First-principles data

* MgCd₂S₃ (space group Imm2): r²SCAN+rVV10 G-modulus 17 GPa, Young's modulus (Y) 48 GPa
* cubic BaNbO₃: r2SCAN G-modulus 100 GPa, Young's modulus (Y) 253 GPa
* Ni₆SnTe₂ (space group I4̄m2): r2SCAN G-modulus 34 GPa, Young's modulus (Y) 93 GPa
* foordite (SnNb₂O₆): r2SCAN G-modulus 59 GPa, Young's modulus (Y) 150 GPa
* La₂Mn₃ZnGe₄ (space group P4̄m2): r2SCAN G-modulus 55 GPa, Young's modulus (Y) 134 GPa
* YAgHg2F8 (space group I4/mmm): r2SCAN G-modulus 22.1 GPa, Young's modulus (Y) 61.6 GPa
* PtSi₃P₂ (space group P1): r2SCAN G-modulus 91 GPa, Young's modulus (Y) 223 GPa
* Mg₂FeO₄ (space group Cmmm): r²SCAN+U G-modulus 93 GPa, Young's modulus (Y) 228 GPa
* PbSc₃N₂ (space group P6₃/mmc): PBEsol G-modulus 90 GPa, Young's modulus (Y) 220 GPa
* Sc₁₂Co₆Sb (space group Im3̄): r2SCAN G-modulus 40 GPa, Young's modulus (Y) 103 GPa
* Y₂OS₂ (space group C2/m): r2SCAN G-modulus 31 GPa, Young's modulus (Y) 82 GPa
* Co8H (space group R-3m): r2SCAN G-modulus 106 GPa, Young's modulus (Y) 270 GPa
* ordered CdSe₀.₂₅S₀.₇₅ (space group Pmn2₁): r²SCAN+rVV10 G-modulus 15 GPa, Young's modulus (Y) 42.4 GPa
* Ca₅La₃S₈ (space group R3̄m): r2SCAN G-modulus 42 GPa, Young's modulus (Y) 105 GPa
* β-CuB₄O₇: r²SCAN+U G-modulus 144 GPa, Young's modulus (Y) 356 GPa
* Mn5Fe3 (space group Cmmm): r2SCAN G-modulus 66 GPa, Young's modulus (Y) 168 GPa
* Pd3Te8 (space group R-3): r2SCAN G-modulus 29 GPa, Young's modulus (Y) 76 GPa
* Mo₂FeB₂ (space group P4/mbm): r2SCAN G-modulus 188 GPa, Young's modulus (Y) 463 GPa
* alpha′-NaV₂O₅: r2SCAN G-modulus 39 GPa, Young's modulus (Y) 95 GPa
* K2Zr(BO3)2 (space group R-3m): r2SCAN G-modulus 40 GPa, Young's modulus (Y) 103 GPa
* Ba₂SrWO₆ (space group Fm3̄m): r2SCAN G-modulus 45.8 GPa, Young's modulus (Y) 121 GPa
* CuZn₂GaS₄ (space group I4̄2m): r2SCAN G-modulus 37 GPa, Young's modulus (Y) 97 GPa
* YInSe₃ (space group R3m): r²SCAN+rVV10 G-modulus 19 GPa, Young's modulus (Y) 47 GPa
* Nb₆PtIn (space group Pm3̄): r2SCAN G-modulus 72 GPa, Young's modulus (Y) 192 GPa
* MnTiO₃-I: r²SCAN+U G-modulus 69.1 GPa, Young's modulus (Y) 183 GPa
* Mg₃MnO₄ (space group Cmmm): r²SCAN+U G-modulus 112 GPa, Young's modulus (Y) 274 GPa
* Li2AgSb (space group F-43m): r²SCAN+rVV10 G-modulus 25 GPa, Young's modulus (Y) 65 GPa
* Cd₂ZnSe₃ (space group Imm2): r2SCAN G-modulus 19 GPa, Young's modulus (Y) 51 GPa
* BaAg2SiTe4 (space group I222): r²SCAN+rVV10 G-modulus 13 GPa, Young's modulus (Y) 34 GPa
* Na₂Zn₂O₃ (space group P4₃2₁2): r2SCAN G-modulus 33 GPa, Young's modulus (Y) 87 GPa
* Sr₄Pd₃P (space group Pmm2): r2SCAN G-modulus 22 GPa, Young's modulus (Y) 56 GPa
* BaThSb₂ (space group I4₁/amd): r2SCAN G-modulus 28 GPa, Young's modulus (Y) 70 GPa